Computed values

crystal; case; functional; remark; oxygen-17 quadrupolar coupling C_Q [MHz]
In-Zn-O in the amorphous phase (In:Zn at. ratio 1:2); "O atom (bonded to 1 In and 3 Zn; 3.03 Å from the defect) at an O vacancy (charge +2; the missing O was bonded to 2 In and 2 Zn; nearest metals In at 2.4 Å, In at 2.4 Å, Zn at 2.5 Å, Zn at 2.5 Å and Zn at 2.8 Å)"; LAK on r2SCAN geometries; "such values missed their lab check; a learned potential made the glass; includes a lasting rearrangement of the glass"; 1.26